Calculated properties

ordered Ta0.5Nb1.5Au [Amm2, #38] was studied in PBEsol, where its ΔE_f equals -0.15 eV/atom. Within r2SCAN+SOC, Cu2HgPbSSe3 [Cm, #8] is found to have a ΔE_f of -0.27 eV/atom. the Ta-W-Pd compound TaWPd2 [P4mm, #99] was studied in HSE06, where its ΔE_f equals -0.14 eV/atom. Within TM, Sn2GeSi2 [R-3m] (remark: doubtful: it includes the strain energy of another functional's geometry) is found to have a ΔE_f of 0.15 eV/atom. Within MACE-MPA-0 (machine-learned potential), Ti2VMoN2 (titanium vanadium molybdenum nitride) [Imm2, #44] is found to have a ΔE_f of -0.97 eV/atom. Within r2SCAN, TaCr2S6 (tantalum chromium sulfide) [C2/m, #12] (remark: doubtful: it includes the strain energy of another functional's geometry) is found to have a ΔE_f of -0.97 eV/atom. NaInSnF6 [P312] was studied in r2SCAN, where its ΔE_f equals -2.62 eV/atom. RbCl (rubidium chloride) [R3m, #160] was studied in BLYP, where its ΔE_f equals -2.18 eV/atom. Measurements on RbCl (rock-salt, Fm-3m) find a formation enthalpy of -430.4 kJ/mol (298 K).